DFT results

Formula; System; Method; Remark; Result
F_i in a-In-Zn-O (In:Zn = 2:1); charge -1, as a fluoride ion, with F bonded to In at 2.17 Å, In at 2.19 Å, In at 2.50 Å; r²SCAN; a learned potential made the glass; "highest harmonic wavenumber of the defect's atoms, with the host held 378 cm-1; Bader charge of that F -0.80 e"
single F-for-O substitution in an amorphous oxide with cation composition In:Ga:Zn = 5:1:6; charge -1, as a fluoride ion, with two electrons trapped near it, with F bonded to Zn at 2.03 Å, In at 2.26 Å, In at 2.38 Å; r²SCAN; "a learned potential made the glass; in a larger cell the conduction band may take its electrons"; "highest harmonic wavenumber of the defect's atoms, with the host held 308 cm-1; Bader charge of that F -0.81 e"
single N-for-O substitution in an amorphous oxide with cation composition In:Ga:Zn = 1:3:2; charge -1, as a nitride ion, with N bonded to Ga at 1.86 Å, In at 2.04 Å, In at 2.06 Å; r²SCAN; a learned potential made the glass; "highest harmonic wavenumber of the defect's atoms, with the host held 752 cm-1; Bader charge of that N -1.56 e"
chlorine interstitial (Cl_i) in a-In-Ga-Zn-O with In:Ga:Zn = 10:1:1; charge -1, as a chloride ion, with Cl bonded to In at 2.49 Å, In at 2.54 Å; r²SCAN; a learned potential made the glass; "highest harmonic wavenumber of the defect's atoms, with the host held 288 cm-1; Bader charge of that Cl -0.64 e"
chlorine interstitial (Cl_i) in a-In-Ga-Zn-O with In:Ga:Zn = 1:1:2; charge -1, as a chloride ion, with Cl bonded to Zn at 2.25 Å, Zn at 2.37 Å, Zn at 2.55 Å; r²SCAN; a learned potential made the glass; "highest harmonic wavenumber of the defect's atoms, with the host held 280 cm-1; Bader charge of that Cl -0.65 e"
Cl on O's site in amorphous In-Ga oxide (In:Ga = 1:2); charge +1, as a chloride ion, with Cl bonded to Ga at 2.41 Å, In at 2.45 Å, In at 2.87 Å; r²SCAN; a learned potential made the glass; "highest harmonic wavenumber of the defect's atoms, with the host held 290 cm-1; Bader charge of that Cl -0.63 e"
interstitial F in amorphous Ga-Zn oxide (Ga:Zn = 1:5); charge -1, as a fluoride ion, with F bonded to Zn at 2.02 Å, Zn at 2.04 Å, Zn at 2.37 Å; r²SCAN; a learned potential made the glass; "highest harmonic wavenumber of the defect's atoms, with the host held 352 cm-1; Bader charge of that F -0.80 e"
single F-for-O substitution in an amorphous oxide with cation composition In:Ga:Zn = 4:1:1; charge -1, as a fluoride ion, with two electrons trapped near it, with F bonded to In at 2.19 Å, In at 2.26 Å, In at 2.28 Å; r²SCAN; "a learned potential made the glass; in a larger cell the conduction band may take its electrons"; "highest harmonic wavenumber of the defect's atoms, with the host held 384 cm-1; Bader charge of that F -0.81 e"
oxygen interstitial (O_i) in a-In-Ga-Zn-O with In:Ga:Zn = 4:2:3; charge -2, as an oxide ion, with O bonded to Zn at 1.95 Å, Ga at 1.99 Å, In at 2.11 Å, In at 2.57 Å; r²SCAN; a learned potential made the glass; "highest harmonic wavenumber of the defect's atoms, with the host held 601 cm-1; Bader charge of that O -1.31 e"
single F-for-O substitution in an amorphous oxide with cation composition In:Ga:Zn = 2:2:1; charge +1, as a fluoride ion, with F bonded to Ga at 1.94 Å, Ga at 1.99 Å, In at 2.54 Å; r²SCAN; a learned potential made the glass; "highest harmonic wavenumber of the defect's atoms, with the host held 416 cm-1; Bader charge of that F -0.79 e"
a-InGaZnO4 (cooled at 3 K/ps) with interstitial O; charge -2, as an oxide ion, with O bonded to Ga at 1.88 Å, Ga at 1.94 Å, In at 2.16 Å; r²SCAN; a learned potential made the glass; "highest harmonic wavenumber of the defect's atoms, with the host held 613 cm-1; Bader charge of that O -1.34 e"
O_i in a-In-Zn-O (In:Zn = 1:3); charge -2, as an oxide ion, with O bonded to Zn at 1.91 Å, Zn at 1.96 Å, Zn at 2.00 Å, Zn at 2.39 Å; r²SCAN; a learned potential made the glass; "highest harmonic wavenumber of the defect's atoms, with the host held 513 cm-1; Bader charge of that O -1.28 e"